DFT results

* Sb at the bcc Mo Σ11 (332)[1-10] symmetric tilt boundary, Mo substitutional site, 2.5 Å off the boundary plane, 1 solute/0.93 nm²: DFT (r2SCAN) (remark: this method missed its lab check) segregation energy relative to a substitutional site in bulk Mo (negative = favorable segregation) -0.67 eV
* Zr solute atom at a CSL interface of Mo(110) and Ru(0001), Γ = 1/1.05 atoms/nm², 15:16 interface supercell, twisted by 24.7°, Ru lattice strained 3% and 0.9%: DFT (r2SCAN) (remark: not checked against measurements; an idealized interface, with no sites tried inside the Ru) ΔE_seg for the most stable segregation site, bulk Mo substitutional reference (negative = attractive) -0.46 eV
* chromium segregated at the Mo(110)∥Si-terminated 3C-SiC(111) coincidence interface, solute on the most compressed Mo site, one per 0.84 nm², 6:5 cell match, 19.5° rotation, SiC strain 2.3% and 0.2%: DFT (r2SCAN) (remark: not checked against measurements; an idealized interface, with no sites tried inside the SiC) segregation energy relative to a substitutional site in bulk Mo (negative = favorable segregation) -0.06 eV
* Ar at the Mo(110)/α-Al2O3(0001) coincidence interface with Al-terminated α-Al2O3, solute coverage 1 atom per 0.77 nm², 11:4 coincidence cell, 7.1° rotation, Al2O3 strained 2.4% and -3.9%: RPBE (remark: not checked against measurements; an idealized interface, with no sites tried inside the Al2O3; the cell's two interfaces act on each other across the thin layer; a lower, rearranged form isn't counted) ΔE_seg for the most stable segregation site, bulk Mo substitutional reference (negative = attractive) -3.53 eV
* calcium at the coincidence-lattice interface between the (001) faces of Mo and TiN, solute coverage 1 atom per 0.79 nm², 8:9 coincidence cell, 45° rotation, TiN strained -0.7% and -0.7%: RPBE (remark: not checked against measurements; an idealized interface, with no sites tried inside the TiN) ΔE_seg for the most stable segregation site, bulk Mo substitutional reference (negative = attractive) -2.38 eV